Calculated properties

Calculations on the reaction SiH₃Cl* → SiH₃* + Cl* on Si-terminated CoSi₂(111) precovered with 0.7 iPr-dad per nm² (1.49 nm² cell, iPr-dad: 1,4-diisopropyl-1,4-diazabutadiene) with rev-vdW-DF2 yield a Si-Cl bond length in the transition state (breaking bond) of 2.36 Å, a magnitude of the TS imaginary frequency with the slab atoms held fixed of 165 cm-1, a net adsorbate charge at the transition state from Bader analysis of -0.32 e and a zero-point vibrational energy correction to the forward reaction barrier of -0.04 eV.